Simulation summary

Crystal & Space group & System & Method & Result \\
\hline
TiTa₄Fe₆Sb₅ & I-4, #82 & double counting: fixed, bands: r2scan, kelvin: 600 & r²SCAN+DMFT at 600 K with a fixed double counting, paramagnetic, with an assumed rate for phonons & ρ_DMFT(600 K) 3108 micro-ohm cm \\
CsRbZnSiTe4 & C2/c & no spin & HSE06 & atomic volume 41.9 A^3/atom \\
CrZrV₂O₆ & R3, #146 & temperature: 300 & Boltzmann equation in r²SCAN & r2SCAN BTE mode-averaged phonon linewidth normalized by frequency at room temperature 0.98 %; coherence fraction κ_C/(κ_P + κ_C) at room temperature from r2SCAN BTE calculations 1.36 % \\
CsSr₁₀SnSb₉ & Iba2, #45 & - & r²SCAN+rVV10 & atomic volume 34.8 A^3/atom \\
Ti8O13 & R-3 & - & r²SCAN+U & min. optical phonon freq. 146 cm^-1 \\
Sr4Ga8Ge15 & R3 & (12-32) surface & r²SCAN+rVV10 & surface energy 0.94 J/m² \\
MgBe₄Se₅ (530) & Cmc2₁, #36 & - & r²SCAN+rVV10 & surface energy 0.59 J/m² \\
Cu₂TiSe₃ & Pmmn, #59 & temperature: 300 & r²SCAN+rVV10 & c-axis lattice thermal conductivity at room temperature from the Boltzmann transport equation with r2SCAN 1.00 W/mK \\